Calculated properties

| formula | method | minimum bond length from adsorbed-species zirconium to surface aluminum [angstrom] | minimum bond length from adsorbed-species iodine to surface aluminum [angstrom] | largest Zr-I bond length inside the adsorbate [angstrom] |
|---|---|---|---|---|
| ZrI3 adsorbed on Al-terminated D023-ZrAl3(110) | rev-vdW-DF2 | 2.80 | 2.84 | 2.96 |